C4H20Cl6Ir2O6 in P-1, triclinic, (001) biaxial strain, ε = +1.6% | rVV10 | energy difference ΔE with respect to the unstrained lattice: 0.511 meV per atom | average of the two in-plane principal stresses (tension taken as positive): 0.423 GPa
Hf6NO in P-3, +2% biaxial strain in the (0001) plane, other dimensions held | PET-MAD-S 1.6 (machine-learned potential) | energy difference ΔE with respect to the unstrained lattice: 13.98 meV per atom | average of the two in-plane principal stresses (tension taken as positive): 6.279 GPa
NbMo7 in P4/mmm, tetragonal, sheared by +1.2% between the [100] and [001] axes | MACE-MPA-0 (machine-learned potential) | energy difference ΔE with respect to the unstrained lattice: 0.577 meV per atom | stress in shear: 0.967 GPa
ordered Hf2In0.5Ga0.5 in Cmmm, orthorhombic, uniaxially strained by +1.2% along [010] | PET-OMat-S (machine-learned potential) | energy difference ΔE with respect to the unstrained lattice: 0.525 meV per atom | applied uniaxial stress (σ > 0 for tension): 0.638 GPa
kesterite Cu2ZnSnSe4 in I-4, -2% uniaxial strain along [100] | vdW-DF2 | energy difference ΔE with respect to the unstrained lattice: 1.092 meV per atom | applied uniaxial stress (σ > 0 for tension): -0.639 GPa
monoclinic ZrO2, sheared by +4.5% between the [100] and [010] axes | rigid-ion Morse (force field) | energy difference ΔE with respect to the unstrained lattice: 12.79 meV per atom | stress in shear: 7.683 GPa
In7P3As3Sb in Imm2, orthorhombic, sheared by +2.25% between the [100] and [001] axes | GGA-PBEsol | energy difference ΔE with respect to the unstrained lattice: 1.544 meV per atom | stress in shear: 0.792 GPa
SnCd2S2Se in I4mm, tetragonal, (110) biaxial strain, ε = -0.75% | SevenNet-0 (machine-learned potential) (remark: doubtful: it relaxed to a cell whose proportions differ from the given one's by over 8%) | energy difference ΔE with respect to the unstrained lattice: 0.601 meV per atom | average of the two in-plane principal stresses (tension taken as positive): -0.537 GPa